AM05 run on rhombohedral Bi4GeSe8Sn [R3m, No. 160] (remark: doubtful: it includes the strain energy of another functional's geometry) finished: formation energy = -0.28 eV/atom
r2SCAN meta-GGA run on orthorhombic In3NbO7 [C222_1, No. 20] (remark: doubtful: it includes the strain energy of another functional's geometry) finished: formation energy = -2.13 eV/atom